Simulation summary

Calculations on the point defect Pb_As (site 1 of 3) in yttrium iridium nickel arsenide (Y₂IrNi₃As₄) (space group P-4m2) (substituted fraction x = 1/16) with PBEsol yield a substitutional energy of 1.97 eV.
With LDA, we obtain for the point defect Sb_Zr in zirconium tetrafluoride (ZrF₄) (space group I4₁/amd) (substituted fraction x = 1/8) (remark: doubtful: it includes the strain energy of another functional's geometry) a substitutional energy of 8.73 eV.
Calculations on Ga substituting for In (site 2 of 2) in Mg12RhIn3 (space group P4/mmm) (1 in 6) with PBEsol yield a substitutional energy of 0.08 eV.
Calculations on Ru substituting for Zn in stannite Cu2ZnSiTe4 (space group I-42m) (1 in 5) with PBEsol (remark: doubtful) yield a substitutional energy of 2.24 eV.
With PET-MAD-S 1.6 (machine-learned potential), we obtain for the point defect Ge_Ga in GaBP₂ (space group Pmc2₁) (substituted fraction x = 1/8) a substitutional energy of 0.70 eV.
Calculations on the point defect Si_Ge in tantalum germanide (TaGe) (space group P2₁3) (substituted fraction x = 1/16) with PBEsol yield a substitutional energy of -0.27 eV.
With PET-MAD-S 1.6 (machine-learned potential), we obtain for the point defect In_Mg in MgRh₂Al intermetallic (space group P4/mmm) (substituted fraction x = 1/8) a substitutional energy of -0.02 eV.
Calculations on Ge substituting for Bi (8-fold site) in CuHf2Bi3 (space group P-4m2) (1 in 12) with r2SCAN yield a substitutional energy of 0.01 eV.
With r2SCAN, we obtain for the point defect Ga_Pb in Ca₅Pb₃ intermetallic (space group P6₃/mcm) (substituted fraction x = 1/12) a substitutional energy of 0.76 eV.
Calculations on the point defect Cu_Au in Nb₃Au intermetallic (space group P4/mmm) (substituted fraction x = 1/8) with PBEsol yield a substitutional energy of 0.72 eV.
With MS-B86bl, we obtain for the point defect Hf_Sc (site 2 of 3) in LaSc₃Zn₄ intermetallic (space group P4/mmm) (substituted fraction x = 1/12) (remark: doubtful: it includes the strain energy of another functional's geometry) a substitutional energy of 0.81 eV.
With PET-OMat-S (machine-learned potential), we obtain for Ca substituting for Y (next to 6 Ag and 4 Au) in Y2AuAg3 (space group P4mm) (1 in 8) a substitutional energy of 0.44 eV.
With PBEsol, we obtain for the point defect Gd_Ba in K2NiF4-type Ba₂ZrO₄ (substituted fraction x = 1/10) a substitutional energy of 0.61 eV.
With LDA, we obtain for the point defect Br_S (next to 4 Sn and 2 Sr) in strontium tin sulfide (SrSnS₂) (space group Pmc2₁) (substituted fraction x = 1/16) (remark: doubtful: it includes the strain energy of another functional's geometry) a substitutional energy of 0.21 eV.
Calculations on the point defect Bi_Te (next to 3 Cd and 1 Hg) in Cd₅HgSe₄Te₂ (space group Cm) (substituted fraction x = 1/6) with r2SCAN (remark: doubtful) yield a substitutional energy of 1.89 eV.
Calculations on the point defect Ag_Mg in magnesium vanadium oxide (MgV₂O₄) (space group Imma) (substituted fraction x = 1/4) with r2SCAN yield a substitutional energy of 5.51 eV.
Calculations on the point defect Ag_Mg in hcp magnesium (substituted fraction x = 1/36) with r2SCAN (remark: doubtful) yield a substitutional energy of -0.23 eV.
Calculations on Al substituting for Ga in Ag2Ga2SSe3 (space group C2) (1 in 8) with r2SCAN yield a substitutional energy of -0.87 eV.
With SCAN+rVV10, we obtain for the point defect Sn_Ta in α-tantalum hemicarbide (space group P-3m1) (substituted fraction x = 1/18) (remark: doubtful: it includes the strain energy of another functional's geometry) a substitutional energy of 3.43 eV.
With r2SCAN, we obtain for the point defect I_Cl in CaYO₂Cl (space group C2/m) (substituted fraction x = 1/6) a substitutional energy of 1.22 eV.
Calculations on the point defect Pb_Sb (4-fold site) in Ba₂Cu₄GeSb₃ (space group C222) (substituted fraction x = 1/9) with r2SCAN+SOC (remark: doubtful: it includes the strain energy of another functional's geometry) yield a substitutional energy of 0.66 eV.
With PBEsol, we obtain for Cu substituting for Ir in IrPtSn4 (space group P4/mmm) (1 in 4) a substitutional energy of 1.27 eV.
With r2SCAN+rVV10, we obtain for the point defect Sb_Ge in Zr₂TiGeO₈ (space group P2) (substituted fraction x = 1/4) a substitutional energy of 1.71 eV.
With HSE06, we obtain for the point defect Mo_V (site 2 of 3) in barium vanadium oxide (Ba₂V₃O₉) (space group P2₁) (substituted fraction x = 1/6) (remark: doubtful: the run may have ended in a false, metastable or unconverged electronic or spin state) a substitutional energy of 2.24 eV.